Mo(cyclo[CCHCHCHCH]) adsorbed on Si-terminated Mo3Si(110) | rev-vdW-DF2 | shortest bond from adsorbate Mo to surface Si 2.50 Å | shortest bond from adsorbate Mo to surface Mo 2.58 Å | shortest bond from adsorbate C to surface Si 1.91 Å | longest Mo-C bond length within the adsorbate 2.38 Å | longest C-C bond length within the adsorbate 1.45 Å
MoH adsorbed on Si-terminated hexagonal MoSi2(10-11) | rev-vdW-DF2 | shortest bond from adsorbate Mo to surface Si 2.35 Å | shortest bond from adsorbate Mo to surface Mo 2.58 Å | Mo-H bond length within the adsorbate 1.75 Å